Computed values

1. a-InGaZnO₄ (cooling rate 3 K/ps), O atom (bonded to 3 In and 1 Zn; 3.11 Å from the defect) at interstitial H (charge -1; as a hydroxyl; nearest metals Zn at 2.2 Å, In at 2.6 Å, Ga at 2.6 Å, In at 2.7 Å and In at 2.8 Å): DFT-r2SCAN (remark: not checked against measurements; a learned potential made the glass; metals trap two of the electrons, and in HSE06 such forms are almost never as stable as charge +1; includes a lasting rearrangement of the glass; without the cell's charged background, about 0.2 eV higher per unit of positive charge; with the core hole its sign may differ) O 1s binding energy shift without final-state effects, relative to the O average in the defect-free film 0.15 eV, O 1s BE shift (initial state only, same atom, defective minus pristine) -0.40 eV
2. reaction Ir(acac)(CO)* → Ir(acac)* + CO* on Ir(111), acac: acetylacetonate: optB88-vdW//rev-vdW-DF2 (remark: the same calculation in rev-vdW-DF2 missed its lab check) activation energy from the adsorbed reactant 0.34 eV
3. magnesium monoxide (MgO) (space group Fm3̄m, No. 225), Tiᵢ: DFT-HSE06 minimum Ti–O interatomic distance in charge state +3 1.91 Å, minimum Ti–O interatomic distance in charge state +2 1.83 Å, minimum Ti–O interatomic distance in charge state +1 1.97 Å, minimum Ti–O interatomic distance in charge state 0 1.76 Å
4. cassiterite (tin(IV) oxide), N_{O}–Ta_{Sn}, q = 0: DFT-r2SCAN Bader charge of one O atom 2.1 Å from the defect center -1.28 e, average net Bader charge of 2 oxygen atoms at a distance of 2.3 Å from the defect centre -1.28 e, Bader charge of one O atom 2.4 Å from the defect center -1.27 e, Bader charge of one Sn atom 2.5 Å from the defect center 2.52 e, Bader charge of one Sn atom 2.8 Å from the defect center 2.52 e, average net Bader charge of 3 oxygen atoms at a distance of 3.1 Å from the defect centre -1.29 e
5. Li₂La₂Ge₃ (space group Cmcm, No. 63), r2SCAN-optimized geometry with lattice parameters a < c < b: r2SCAN + spin-orbit coupling + Boltzmann transport with a constant mean free path (remark: the same calculation in r2SCAN missed its lab check; a component's sign depends on the scattering that is assumed; so anisotropic that a polycrystal's value can lie far from the mean) weak-field ordinary Hall coefficient at 295 K with the magnetic field along the a axis -14.7 ×10⁻¹⁰ m³/C, weak-field ordinary Hall coefficient at 295 K with the magnetic field along the b axis 7.30 ×10⁻¹⁰ m³/C, ordinary weak-field Hall coefficient at 295 K with the field along the c axis (negative for electron-like carriers) 34.8 ×10⁻¹⁰ m³/C, direction-averaged ordinary low-field Hall coefficient R_H at 295 K (negative for electrons) 9.13 ×10⁻¹⁰ m³/C
6. CpH adsorbed on Al-terminated Al3Ti(110): detailed balance with unit sticking on rev-vdW-DF2 (remark: this method missed its lab check on binding energies) log10 k_des (s⁻¹) at 200 °C 8.9, log10 k_des (s⁻¹) at 300 °C 10.3, log10 k_des (s⁻¹) at 400 °C 11.3
7. Ru(0001) (clean surface), reaction Ru(C6H6)(chd) → C12H13Ru* + H* (by C-H scission; Ru(C6H6)(chd) = (benzene)(1,3-cyclohexadiene)ruthenium) at a full inhibitor layer of bis(dimethylamino)dimethylsilane (bound by SiMe2(NMe2)2 → SiC6H17N2* + ½ H2; 1.9 per nm²), at a gas pressure of 10 Pa, in a 1.57 nm² simulation cell: transition-state theory on rev-vdW-DF2//r2SCAN+rVV10 (remark: not checked against measurements; an unconfirmed saddle; the inhibitors move aside, over an unknown barrier; with estimated vibrations) Arrhenius activation energy of the reaction from the adsorbed state at 250 °C 0.80 eV, log k (base 10, k in s⁻¹) for the surface reaction from the adsorbed state at 250 °C 5.2, log10 k_r (reverse reaction, k_r in s⁻¹) at 250 °C 5.8, log10 γ (γ = reaction probability per collision) at 250 °C -7.6
8. t-hafnium dioxide, Ca_{Hf}, Δμ_i = 0 for all elements, relative to the elemental phases: DFT-HSE06 (remark: a hybrid suits this metal reservoir poorly; not checked against measurements) defect formation energy with E_F halfway between the VBM and CBM 2.68 eV, lowest-formation-energy charge state at midgap -2 e, defect formation energy of the 0 charge state for E_F at the valence band edge 6.23 eV, defect formation energy of the -2 charge state for E_F at the valence band edge 9.00 eV